Q: What does SCAN give for Al1 Ga1 O8 Sb2 (P2) (remark: doubtful: it includes the strain energy of another functional's geometry)?
A: The energy of mixing from GaSbO4 and AlSbO4 in the Pnc2 structure is 0.727 meV/atom.